DFT results

Formula, Space group, System, Method, Remark, Result, experiment
zinc-blende gallium phosphide, F-43m, "(110) face, 3.9 Å thick layer", PBE, -, surface energy 0.57 J/m2, "surface energy 0.94 J/m² ((110) face, fracture energy, fracture experiments)"
tetragonal Zn2SO, P4/mmm, -, PBEsol, -, volume 12.9 Å³/atom, -
W3MoO12, P4, "V substituting for W (site 1 of 3), 1 in 6", PBEsol, "doubtful: the moment doesn't fit the electron count, so bands are partly filled on this k-mesh", net spin moment of the cell 0.567 μB; largest spin moment on one atom 0.084 μB, -
tetragonal SnCuO2 (tin copper oxide), P4mm, "2D sheet, layer count 2", LDA, doubtful, cleavage energy 0.47 J/m2, -
cubic MnIn2O4 (manganese indium oxide), Fd-3m, -, PBE, not the ground state; doubtful: it includes the strain energy of another functional's geometry, formation energy -1.59 eV/atom, -
tetragonal lithium tetraiodogallate, P-4m2, -, HSE06+D3(BJ), -, calculated band gap 0.27 eV, -
FeS, Pnma, "(001) surface, 11.1 Å film", MACE-MPA-0 (machine-learned potential), -, surface energy 0.39 J/m2, -
rhombohedral Li2TaNbO6 (lithium tantalum niobium oxide), R3, "Ti at the Ta position, site fraction 1/4", PBEsol, -, substitution energy 2.39 eV, -
zinc-blende SiGe, F-43m, "(110) surface, 4.0 Å film, hydrogen-capped", PBE, -, electron affinity 2.88 eV, -
Pt2Ge3, Pnma, -, PBEsol, -, lattice constant a 16.40 Å; lattice constant b 3.404 Å; lattice constant c 6.205 Å; density 11.66 g/cm³; mean distance to the nearest neighbour 2.496 Å; shortest distance between two atoms 2.480 Å, -
monoclinic Hf3VO8 (hafnium vanadium oxide), Cm, -, SevenNet-0 (machine-learned potential), -, elastic Debye temperature 350.6 K, -
trigonal Nb4CP3, P3m1, -, PBE, -, density of states within about 0.4 eV of the Fermi level 0.493 states/eV per atom, -
monoclinic Ta3GeSi5, C2, "(001) face, 19.9 Å thick layer", r2SCAN, -, density of states within about 0.2 eV of the Fermi level 0.500 states/eV per atom, -
orthorhombic Cd3SSe2, Immm, "(001) face, 5.9 Å thick layer", PET-MAD-S 1.6 (machine-learned potential), -, surface energy 0.68 J/m2, -
monoclinic Zr2TiPtSi4 (zirconium titanium platinum silicide), Pm, -, PBE, -, lattice constant a 5.083 Å; lattice constant b 3.733 Å; lattice constant c 7.068 Å, -
BiSbSeS2, -, 2D sheet, PBE, -, ionization potential 5.80 eV, -
triclinic HfTaW2O8 (hafnium tantalum tungsten oxide), P-1, -, PBE, -, density of states within about 0.4 eV of the Fermi level 0.460 states/eV per atom, -
alpha-cristobalite SiO2, P41212, "Ga substituting for Si, 1 in 8", LDA, doubtful: it includes the strain energy of another functional's geometry, substitution energy 6.04 eV, -
MgZnTe2, P3m1, "(11-20) surface, 6.6 Å film", PET-MAD-S 1.6 (machine-learned potential), -, surface energy 0.34 J/m2, -
rhombohedral intermetallic TaAl, R-3m, "(10-10) face, 5.1 Å thick layer", PET-OMat-S (machine-learned potential), -, surface energy 1.69 J/m2, -
rhombohedral WSSe, R3m, "2D sheet, layer count 3", RPBE, -, hole mass (harmonic mean over directions) 0.938 m_e, -
2H-tin disulfide, -, "2D sheet, layer count 2", LDA, -, ionization potential 6.85 eV, "SnS2 (P-3m1): ionisation energy 6.44 eV (single crystal, 300 K, slight surface contamination, possible band bending, XPS)"
trigonal In2AlP2As, P3m1, -, HSE06@PBE, -, calculated smallest direct gap 1.498 eV, -
In2Al2N3P, Pmm2, -, r2SCAN, -, lattice constant a 3.425 Å; lattice constant b 3.534 Å; lattice constant c 9.849 Å, -